Computed values

Formula, Symmetry, Method, Lattice parameter along the a axis [Å], b-axis length [Å], c [Å], Density [g cm⁻³], Mean nearest-neighbour distance [Å], min. internuclear distance [Å]
orthorhombic Ti4ZrN5, "Immm, no. 71", GGA-PBEsol, 3.023, 4.294, 15.16, 5.952, 2.109, 2.095